Calculated properties

monoclinic HfO2, titanium dopant on a hafnium site next to a nitrogen dopant on an oxygen site, charge 0, spin 1/2, on the O site with 3 Hf at a mean 2.08 Å, about C1 symmetry, nucleus: Ti with 6 O at 1.87 to 2.29 Å and 1 N at 1.95 Å, part of the defect, 1.95 Å from the atom with the most spin by hybrid DFT (HSE06) (remark: not checked against measurements; this charge is never the stable one) → nuclear quadrupole coupling constant CQ of ⁴⁷Ti -29.1 MHz, EFG asymmetry parameter η 0.67
AlAs, carbon diffusing interstitially, path: the lowest for long-range travel, charge -2 by DFT (r2SCAN) (remark: a rival form or path lies close; not checked against measurements) → lowest principal value of the elastic dipole difference, saddle point minus orientation-averaged ground state (positive = expansive) 0.9 eV, ΔP2 (ΔP1 ≤ ΔP2 ≤ ΔP3), principal values of the saddle-point elastic dipole minus the orientation-averaged ground-state dipole, positive = expansive 2.6 eV, highest principal value of the activation elastic dipole tensor (saddle point minus orientation-averaged ground state, positive for expansion) 4.6 eV
(0001) face of beta-Si3N4 carrying 6.0 NH2 sites and 6.0 NH sites per nm², band of the symmetric Si-N stretch of NH bonded to two Si (mixed with the antisymmetric Si-O stretch of O bonded to C and Si; the lower in wavenumber of 2 such; one mode per cell) at the reacting site after the step N-H* + Si(nPr)(OMe)3 → N-Si(nPr)(OMe)2* + MeOH, simulation cell of 1.5 nm² by rev-vdW-DF2 (remark: the product may have lower forms) → average length of the bonds undergoing the stretching vibration 1.736 Å
pristine Co(0001), ordered monolayer of the thiol C12H26S (R-SH → RS* + ½ H2, R = dodecyl), 1-molecule cell, 3.81 molecules/nm² by optB88-vdW on rev-vdW-DF2 geometries (remark: this kind of calculation missed its lab check; such changes were mostly too negative; noisy by about 0.05 eV) → work-function modification Δϕ due to the coating -1.75 eV
free-standing ZrO2 slab (parent phase: polar orthorhombic Pca21, orientation: (101), cation layers: 8), P ∥ c, in-plane lattice free to relax, areas quoted as cut, 1 OH⁻ on the positive end and 1 H⁺ on the negative end per 37 Å² cell by LDA on r²SCAN+rVV10 geometries (remark: not checked against measurements; rough, as the bare film leaves this phase) → formation energy per pair of surface charges from the clean film and H2O (negative when energetically favoured) -2.575 eV
amorphous mixed oxide of indium, gallium and zinc in the atomic proportions 1:3:2, O atom (bonded to 1 Ga and 2 Zn at 1.80 to 1.98 Å), quenched, defect-free, sample ID 8 by r²SCAN with semicore states (remark: such values missed their lab check; a learned potential made the glass) → C_Q (e²qQ/h) of ¹⁷O 4.50 MHz
polar orthorhombic (Pca21) Hf0.5Zr0.5O2 with Sc on 9.38% of the cation sites and V on 9.38% of the cation sites, zero stress, single Hf13Zr13Sc3V3O64 SQS, single domain, axis 1 ∥ long axis, axis 3 ∥ P (fluorite reference) by DFT (r2SCAN) (remark: not checked against measurements) → stiffness tensor element c44 74 GPa, stiffness tensor element c55 39 GPa, stiffness tensor element c66 56 GPa
Zr3Al [Pm-3m], Zr randomly substituted for Al, 5.8 defects per 100 lattice sites, i.e. 23% of the Al sublattice by DFT-PBEsol → typical Al–Al nearest-neighbor distance 4.34 Å, typical dNN(Al→Zr) 3.03 Å, typical Zr–Zr nearest-neighbor distance 3.05 Å
Ni3Sn4 [C2/m] by r²SCAN with spin–orbit coupling + Boltzmann transport (remark: the same calculation in r2SCAN missed its lab check) → xx component of the phonon-limited resistivity tensor at T = 295 K, a direction 21.2 μΩ cm, ρyy at 295 K (phonon-limited, along b) 9.47 μΩ cm, ρzz at 295 K (phonon-limited) 17.6 μΩ cm, phonon-limited resistivity at 295 K, xz component 6.53 μΩ cm, directionally averaged electron-phonon resistivity at 295 K 13.5 μΩ cm
a 3-atom Mg cluster on α-cristobalite SiO2(101) with 4.9 F per nm², lowest form found, unreacted with the surface by rev-vdW-DF2 (remark: the same calculation in r2SCAN+rVV10 missed its lab check; the flat form isn't level) → island binding energy per atom with respect to well-separated adatoms (> 0 if bound) 0.08 eV, energy cost of splitting off one atom as an isolated adatom 0.18 eV, per-atom energy with the bulk metal as zero 1.16 eV, binding energy per atom relative to free atoms (positive = bound) 0.21 eV
CoSi2(111) with Si–Co–Si trilayer termination and 0.9 I atoms nm⁻² adsorbed on the initially clean surface, cell area 1.10 nm² by r²SCAN+rVV10 → Q_Bader (mean, before modification) of surface Si that ends up bonded to 1 added I 0.41 e, Q_Bader (mean, after modification) of surface Si bonded to 1 added I 0.59 e, pre-modification average Si–Co back-bond distance (bonds that remain unbroken) at surface Si sites that bind 1 added I 2.264 Å, mean interatomic distance along intact Si–Co back bonds in the modified surface, for surface Si binding 1 added I 2.261 Å
Ir(CH2CHCH2)3(ads) → Ir(CH2CHCH2)2(CH2CHCH)(ads) + H(ads) on Ir(111) at an O precoverage of 5.0 nm⁻², A = 1.61 nm² by harmonic transition-state theory on rev-vdW-DF2 (remark: this method missed its lab check on clean surfaces' barriers; the barrier may be far too high, as the top wasn't joined to the reactant; the barrier may be too low, as DFT didn't follow the whole path; any barrier to entering the layer is left out; no saddle, as the path falls straight to the products; may be too fast, as any rise to the separated fragments isn't counted) → log10 γ (reaction probability per gas-phase collision with the surface, no blocking by the layer, 300 °C) 0.0
reaction Rh(CH2CHCH2)(CO)2* → Rh(CO)2* + CH2CHCH2* on Si-terminated MnP-type RhSi(011) (axes b < a < c) precovered with 7.6 CH3 per nm², A = 1.58 nm² by rev-vdW-DF2 (remark: the saddle has no imaginary mode on a rigid slab; the layer rearranges into a higher form than its reference, and a lower one may exist; the search may have missed a lower arrangement of the layer) → length of the breaking Rh-C bond in the transition state 2.92 Å, Bader charge on the adsorbate in the transition state (net) -1.55 e, zero-point energy contribution to the forward activation barrier -0.05 eV
TiB2 [P6/mmm], vacancy-assisted iron migration, on the Ti sublattice, in a pair with one Ti vacancy by DFT (r2SCAN) → net Bader charge of the Fe atom in the transition state 0.63 e, magnetic moment of Fe at the transition state 2.61 Bohr magnetons, V_rel (saddle point) 3.0 Å³, shortest Fe-B interatomic distance at the saddle point 2.23 Å, shortest Fe-Ti interatomic distance at the saddle point 2.47 Å
free-standing Hf0.5Zr0.5O2 slab (parent phase: polar orthorhombic Pca21, orientation: (010), cation layers: 6), polar axis along c, alternating Hf and Zr planes, 4 H2O adsorbed per 27 Å² surface cell on each side by r²SCAN+rVV10 (remark: not checked against measurements) → absolute value of the shear surface stress τxy with x parallel to the 5.06 Å lattice vector 0.14 N/m
MgZn3Se4 [P-43m], phosphorus dopant on a zinc site, ordered alloy, under the most favorable growth conditions for the defect, Δμ_P = 0 eV and Δμ_Zn = -1.35 eV relative to the elemental phases by r²SCAN with HSE06 band edges (remark: an unsure finite-size correction; not checked against measurements) → charge-state +3 formation energy (EF at the VB maximum) 0.13 eV